1. amorphous InGaZnO₄ cooled from the melt at 270 K/ps, O atom (bonded to 2 In and 2 Ga at 1.88 to 2.55 Å), defect-free quenched configuration #3: r2SCAN (remark: such values missed their lab check; a learned potential made the glass) ¹⁷O C_Q 3.30 MHz, EFG tensor asymmetry 0.44
2. a-InGaZnO (In:Ga:Zn = 2:2:1), O atom (bonded to 1 In and 2 Ga at 1.85 to 2.14 Å), defect-free quenched configuration #8: LAK on r2SCAN geometries (remark: such values missed their lab check; a learned potential made the glass) ¹⁷O C_Q 4.82 MHz
3. a-InGaZnO (In:Ga:Zn = 1:1:4), O atom (bonded to 2 Ga and 1 Zn; 2.66 Å from the defect) at an O vacancy holding one H (charge -1; as H on metal; the missing O was bonded to 1 In, 1 Ga and 1 Zn; nearest metals Ga at 2.0 Å, In at 2.1 Å, Zn at 2.4 Å, In at 3.2 Å and Zn at 3.5 Å): HSE06 on r2SCAN geometries (remark: such values missed their lab check; a learned potential made the glass; it may ionize in a larger cell; metals trap two of the electrons, and in HSE06 such forms are almost never as stable as charge +1) ¹⁷O C_Q -3.86 MHz
4. a-InGaZnO (In:Ga:Zn = 1:2:1), O atom (bonded to 2 Ga and 2 Zn; 3.11 Å from the defect) at an O vacancy (charge +2; the missing O was bonded to 3 Ga; nearest metals Ga at 2.5 Å, Ga at 2.6 Å, Ga at 2.8 Å, Zn at 3.5 Å and Ga at 3.6 Å): HSE06 on r2SCAN geometries (remark: such values missed their lab check; a learned potential made the glass; includes a lasting rearrangement of the glass) ¹⁷O C_Q 2.89 MHz